First-principles data

Q: What does PBEsol give for Ag₅Cu₃ (Amm2, orthorhombic) (uniaxial strain ε = +0.8% along [010]) (remark: doubtful)?
A: The strain energy E_s is 0.245 meV per atom.

Q: What does SevenNet-l3i5 (machine-learned potential) give for Cu₂CdIn₂Se₅ (Cm, monoclinic) ((001) biaxial strain, ε = -1.6%)?
A: The strain energy E_s is 2.481 meV per atom and the mean in-plane stress σ_∥ (positive = tensile) is -0.952 GPa.

Q: What does SevenNet-0 (machine-learned potential) give for NiAgCu₂ (P2/m, monoclinic) (biaxially strained by +2% in the (100) plane, cell otherwise fixed)?
A: The strain energy E_s is 9.233 meV per atom and the mean in-plane stress σ_∥ (positive = tensile) is 5.270 GPa.

Task: estimate the GFN1-xTB (tight binding) result for Bi₄Se₃Te₃ (R3m, rhombohedral) (uniaxial ε_[112̄0] = +2.4%, ε_⊥ = 0).
Answer: strain energy E_s 2.581 meV per atom and axial stress under uniaxial loading (tensile positive) 1.581 GPa

Task: estimate the PET-MAD-S 1.6 (machine-learned potential) result for KTlAu₂I₄ (I222, orthorhombic) ((010) biaxial strain, ε = -2.4%).
Answer: strain energy E_s 2.404 meV per atom and mean in-plane stress σ_∥ (positive = tensile) -0.408 GPa

Q: What does PBEsol give for Ga3AlN3P (R3m) (-1% biaxial strain in the (0001) plane)?
A: The strain energy E_s is 2.923 meV per atom and the mean in-plane stress σ_∥ (positive = tensile) is -3.515 GPa.

Q: What does PBEsol give for Hg2Zn3S2Te3 (R3m) (+1.5% uniaxial strain along [1-100])?
A: The strain energy E_s is 0.671 meV per atom and the axial stress under uniaxial loading (tensile positive) is 0.669 GPa.

Task: estimate the PET-OMat-S (machine-learned potential) result for Cr4Mo3 (C2/m) (+2.25% biaxial strain in the (001) plane).
Answer: strain energy E_s 16.48 meV per atom and mean in-plane stress σ_∥ (positive = tensile) 8.474 GPa

Q: What does PET-OMAD-S (machine-learned potential) give for Cs2SiH6 (Fm-3m) (+2% uniaxial strain along [001], other dimensions held)?
A: The strain energy E_s is 0.495 meV per atom and the axial stress under uniaxial loading (tensile positive) is 0.500 GPa.

Q: What does r2SCAN give for Zn₈AlGa (C2/m, monoclinic) ((001) biaxial strain, ε = -1.5%) (remark: doubtful)?
A: The strain energy E_s is 2.953 meV per atom.

Task: estimate the PET-OMat-S (machine-learned potential) result for Nb₇Ni (R3̄m, rhombohedral) (uniaxial strain ε = -1% along [112̄0]).
Answer: strain energy E_s 0.394 meV per atom and axial stress under uniaxial loading (tensile positive) -0.728 GPa

Task: estimate the PET-OMat-S (machine-learned potential) result for delta-dinickel silicide (uniaxial ε_[010] = +2%, ε_⊥ = 0).
Answer: strain energy E_s 4.423 meV per atom and axial stress under uniaxial loading (tensile positive) 6.281 GPa

Task: estimate the PBEsol result for alpha-cristobalite germanium dioxide (P4₁2₁2, tetragonal) (uniaxial strain ε = -1.6% along [110]).
Answer: strain energy E_s 0.347 meV per atom and axial stress under uniaxial loading (tensile positive) -0.466 GPa

Task: estimate the MACE-MPA-0 (machine-learned potential) result for lithium chromium oxide (C2/m, monoclinic) ((001) biaxial strain, ε = +1.5%) (remark: doubtful).
Answer: strain energy E_s 4.323 meV per atom and mean in-plane stress σ_∥ (positive = tensile) 4.836 GPa

Q: What does PET-OMat-S (machine-learned potential) give for SiGe (P4̄m2, tetragonal) ((100) biaxial strain, ε = +1.5%)?
A: The strain energy E_s is 4.964 meV per atom and the mean in-plane stress σ_∥ (positive = tensile) is 2.396 GPa.

Q: What does PBEsol give for MgZn₂O₃ (I4̄m2, tetragonal) ((110) biaxial strain, ε = +2%)?
A: The strain energy E_s is 2.604 meV per atom and the mean in-plane stress σ_∥ (positive = tensile) is 1.767 GPa.

Q: What does PET-MAD-S 1.6 (machine-learned potential) give for Au₈Ag₃ (C2/m, monoclinic) ((001) biaxial strain, ε = -3%)?
A: The strain energy E_s is 9.831 meV per atom and the mean in-plane stress σ_∥ (positive = tensile) is -3.031 GPa.

Q: What does PET-OMAD-S+D3(BJ) (machine-learned potential) give for indium(I) bromide (Cmcm, orthorhombic) ((010) biaxial strain, ε = -1.5%)?
A: The strain energy E_s is 1.959 meV per atom and the mean in-plane stress σ_∥ (positive = tensile) is -0.761 GPa.

Q: What does rVV10 give for β-acetonitrile (C₂H₃N) (uniaxial strain ε = +1.5% along [010])?
A: The strain energy E_s is 0.120 meV per atom and the axial stress under uniaxial loading (tensile positive) is 0.265 GPa.

Q: What does PET-MAD-S 1.6 (machine-learned potential) give for CdI₃ (C2, monoclinic) ((100) biaxial strain, ε = +2.4%)?
A: The strain energy E_s is 2.001 meV per atom and the mean in-plane stress σ_∥ (positive = tensile) is 0.275 GPa.

Task: estimate the PET-MAD-S 1.6 (machine-learned potential) result for GeSi5 (P3m1) (-2.4% uniaxial strain along [11-20]).
Answer: strain energy E_s 5.431 meV per atom and axial stress under uniaxial loading (tensile positive) -3.601 GPa

Task: estimate the mBEEF result for In6N4PAs (P3m1) (-2% biaxial strain in the (0001) plane) (remark: doubtful).
Answer: strain energy E_s 9.133 meV per atom

Task: estimate the SevenNet-l3i5+D3(BJ) (machine-learned potential) result for Ag5PO4F2 (Amm2) (+1.5% uniaxial strain along [100]).
Answer: strain energy E_s 0.466 meV per atom and axial stress under uniaxial loading (tensile positive) 0.696 GPa

Q: What does PBEsol give for SnPtO4 (Cmmm) (+1.5% biaxial strain in the (100) plane, other dimensions held)?
A: The strain energy E_s is 8.849 meV per atom and the mean in-plane stress σ_∥ (positive = tensile) is 7.977 GPa.

Q: What does MACE-MPA-0 (machine-learned potential) give for Ta3Nb4Co6 (R-3m) (+0.75% biaxial strain in the (0001) plane)?
A: The strain energy E_s is 1.928 meV per atom and the mean in-plane stress σ_∥ (positive = tensile) is 2.842 GPa.

Task: estimate the TM result for blue gold (AuIn₂) (biaxially strained by +3% in the (110) plane, cell otherwise fixed) (remark: doubtful).
Answer: strain energy E_s 19.00 meV per atom

Task: estimate the CHGNet 0.3.0 (machine-learned potential) result for NaLiB₂C₂ (P6̄m2, hexagonal) (uniaxial strain ε = +1% along [0001]).
Answer: strain energy E_s 0.277 meV per atom and axial stress under uniaxial loading (tensile positive) 0.930 GPa

Task: estimate the MEAM (force field) result for L12 CoPt₃ (uniaxial ε_[001] = +1%, ε_⊥ = 0).
Answer: strain energy E_s 1.405 meV per atom and axial stress under uniaxial loading (tensile positive) 3.109 GPa

Task: estimate the PBEsol result for Ba2YNbO6 (Fm-3m) (+1% uniaxial strain along [111], other dimensions held).
Answer: strain energy E_s 0.909 meV per atom and axial stress under uniaxial loading (tensile positive) 2.284 GPa

Task: estimate the EAM (force field) result for Ti₄Mo (I4/m, tetragonal) (uniaxial ε_[100] = +1.5%, ε_⊥ = 0).
Answer: strain energy E_s 2.287 meV per atom and axial stress under uniaxial loading (tensile positive) 2.788 GPa

Task: estimate the PBEsol result for t-zirconia ([100], [001] shear strain component = +1.5%).
Answer: strain energy E_s 0.246 meV per atom and shear stress component 0.493 GPa

Task: estimate the GAM result for Hg₃SSe₂ (P3m1, trigonal) (uniaxial strain ε = +2% along [0001]).
Answer: strain energy E_s 1.846 meV per atom and axial stress under uniaxial loading (tensile positive) 1.034 GPa